Q: What does MACE-MPA-0 (machine-learned potential) give for La9CoNi2Bi3 (space group P-3m1)?
A: The ΔHf is -0.49 eV per atom.

Q: What does MACE-MPA-0 (machine-learned potential) give for a two-dimensional crystal of monoclinic InSbTe3 (space group P2/m) (1 layer) (remark: doubtful: it includes the strain energy of another functional's geometry)?
A: The ΔHf is -0.21 eV per atom.

Q: What does rVV10 give for hexagonal SnZnSe2 (space group P63mc)?
A: The ΔHf is -0.43 eV per atom.

Q: What does DFT (LDA) give for V3Ru5 (space group Pbam) (remark: doubtful: it includes the strain energy of another functional's geometry)?
A: The ΔHf is -0.18 eV per atom.